Computed values

Compound & Space group & Functional & Result \\
\hline
Ca2Sb2S5 & P21/c & r2SCAN with spin–orbit coupling & hole-band spin splitting 0.00 meV; linear spin-splitting coefficient for holes 0.00 eV Å; spin-splitting energy ΔE (CB) 0.00 meV; conduction-band spin-splitting constant α 0.00 eV Å \\
FrLiSe & P4/nmm & HSE & computed direct gap E_g^dir 2.92 eV; computed band gap in the presence of spin-orbit coupling 2.68 eV; computed lowest direct energy gap with spin–orbit effects 2.73 eV \\
Ca3Rh2Ag & P4/mmm & r²SCAN & Rh 4d electron count per atom (filled states) 9.0; centroid of the occupied Rh 4d PDOS (E_F = 0) -1.53 eV; Ag 4d electron count per atom (filled states) 9.9; centroid of the occupied Ag 4d PDOS (E_F = 0) -4.89 eV \\
PtCu3Zn & C2/m & r²SCAN & L* value 82; CIELAB a* (+ red, − green) 2; b* coordinate in CIELAB colour space 5; CIE 1976 a,b chroma 5 \\
WNi8Ir2 & P-1 & r²SCAN & computed band-gap energy 0.0 eV \\
RbKRuBr6 & C2 & HSE & computed direct gap E_g^dir 1.83 eV \\
BaCu2Zn9 & I41/amd & r²SCAN & 400–700 nm absorption cross section per volume of a sphere in water in the small-particle limit 12 μm²/μm³; 700–1350 nm absorption cross section per volume of a sphere in water in the small-particle limit 3.7 μm²/μm³ \\
CoSb2S2O4F12 & P-1 & r2SCAN+U+rVV10 & bulk elastic modulus 18 GPa \\